1. Ba3AlO (Pm-3m, cubic): PBEsol+D3(BJ) mean density of states in a window of roughly ±0.2 eV centred on E_F 0.909 states/eV per atom
2. MoFe2AlN (P4/mmm, tetragonal): DFT-PBEsol mean density of states in a window of roughly ±0.2 eV centred on E_F 0.597 states/eV per atom, spin polarization near the Fermi level -39.26 %, G_VRH 120.3 GPa, Hill Young's modulus E_H 304.9 GPa, elastic constant C11 389.9 GPa, elastic constant C12 123.6 GPa
3. TiAuZnSi (Pmmm): DFT-r2SCAN mean density of states in a window of roughly ±0.2 eV centred on E_F 0.374 states/eV per atom, average v_F 5.366 10⁵ m/s
4. Ir2AlSi (Fm-3m, cubic): DFT-PBEsol mean density of states in a window of roughly ±0.2 eV centred on E_F 1.046 states/eV per atom, average v_F 2.710 10⁵ m/s
5. RhNi3 (I4/mmm): DFT-HSE06 (remark: doubtful: the cell isn't fully relaxed) mean density of states in a window of roughly ±0.2 eV centred on E_F 0.613 states/eV per atom, spin polarization near the Fermi level -60.14 %, elastic constant C11 40.23 GPa, elastic constant C12 245.8 GPa, elastic constant C13 177.2 GPa, elastic constant C33 182.8 GPa
6. W5Ag (Cmmm, orthorhombic), -1% biaxial strain in the (001) plane: DFT-r2SCAN mean density of states in a window of roughly ±0.2 eV centred on E_F 0.740 states/eV per atom, energy difference ΔE with respect to the unstrained lattice 4.828 meV/atom, avg. in-plane stress (+ = tension) -4.970 GPa
7. Nb2SnS6 (P-3m1, trigonal): LAK mean density of states in a window of roughly ±0.2 eV centred on E_F 0.476 states/eV per atom
8. RbCd5 (P6/mmm, hexagonal): DFT (LDA) mean density of states in a window of roughly ±0.2 eV centred on E_F 0.426 states/eV per atom
9. TiNb2CN2 (P-3m1, trigonal): AM05 mean density of states in a window of roughly ±0.2 eV centred on E_F 0.430 states/eV per atom
10. RuRhGa2 (Fm-3m): DFT-PBEsol mean density of states in a window of roughly ±0.2 eV centred on E_F 0.287 states/eV per atom, intraband plasma frequency ω_p (isotropic average) 6.199 eV, ρ × λ (directional average) 10.95 10⁻¹⁶ Ω m²
11. Y6AlSnC2 (Fm-3m): DFT-PBEsol mean density of states in a window of roughly ±0.2 eV centred on E_F 0.301 states/eV per atom, G_VRH 69.28 GPa, Hill Young's modulus E_H 164.3 GPa, elastic constant C11 195.5 GPa, elastic constant C12 33.15 GPa, elastic constant C44 62.32 GPa
12. HfCu2 (P6/mmm, hexagonal): SG4 mean density of states in a window of roughly ±0.2 eV centred on E_F 0.478 states/eV per atom, average v_F 4.539 10⁵ m/s
13. TiTaSi2 (P2/m, monoclinic), on the lattice of TiTaAl2: DFT (LDA) mean density of states in a window of roughly ±0.2 eV centred on E_F 0.796 states/eV per atom, average v_F 4.156 10⁵ m/s
14. PbSiGe2 (C2/m, monoclinic), +3% uniaxial strain along [010]: SCAN mean density of states in a window of roughly ±0.2 eV centred on E_F 0.058 states/eV per atom
15. CoTeI (Pmmn, orthorhombic), +2.4% uniaxial strain along [100], other dimensions held: rVV10 mean density of states in a window of roughly ±0.2 eV centred on E_F 0.513 states/eV per atom, energy difference ΔE with respect to the unstrained lattice 5.403 meV/atom, uniaxial tensile stress (negative in compression) 2.605 GPa
16. NiAs-type AlAs (P63/mmc, hexagonal), +2.4% biaxial strain in the (0001) plane: DFT-r2SCAN mean density of states in a window of roughly ±0.2 eV centred on E_F 0.121 states/eV per atom, energy difference ΔE with respect to the unstrained lattice 11.85 meV/atom, avg. in-plane stress (+ = tension) 4.348 GPa
17. TaNbCr4 (F-43m, cubic): DFT-r2SCAN mean density of states in a window of roughly ±0.2 eV centred on E_F 0.921 states/eV per atom
18. DyPtSi3 (I4mm): LDA+U mean density of states in a window of roughly ±0.2 eV centred on E_F 1.130 states/eV per atom, spin polarization near the Fermi level -75.95 %, largest local magnetic moment (spin contribution) 4.282 μ_B
19. Ba2Zn2SiSn (P-6m2, hexagonal): mBEEF mean density of states in a window of roughly ±0.2 eV centred on E_F 0.239 states/eV per atom
20. VPt4 (I4/m, tetragonal): DFT-PBEsol mean density of states in a window of roughly ±0.2 eV centred on E_F 1.217 states/eV per atom, G_VRH 111.3 GPa, Hill Young's modulus E_H 295.1 GPa, elastic constant C11 417.6 GPa, elastic constant C12 195.7 GPa, elastic constant C13 231.1 GPa
21. A15 V3Al: r2SCAN+SOC mean density of states in a window of roughly ±0.2 eV centred on E_F 1.203 states/eV per atom, largest local magnetic moment (spin contribution) 0.476 μ_B, maximum absolute local orbital moment 0.011 μ_B
22. Ta2GaC MAX phase, +2.4% uniaxial strain along [1-100]: r2SCAN+SOC mean density of states in a window of roughly ±0.2 eV centred on E_F 0.403 states/eV per atom, energy difference ΔE with respect to the unstrained lattice 6.420 meV/atom, uniaxial tensile stress (negative in compression) 5.883 GPa
23. AuCoP (P4/nmm, tetragonal): DFT (LDA) mean density of states in a window of roughly ±0.2 eV centred on E_F 0.967 states/eV per atom
24. Mn2CoZn (P4mm, tetragonal), at 10 GPa: DFT-r2SCAN mean density of states in a window of roughly ±0.2 eV centred on E_F 0.696 states/eV per atom, average v_F 2.190 10⁵ m/s, spin polarization near the Fermi level 39.89 %, largest local magnetic moment (spin contribution) 3.305 μ_B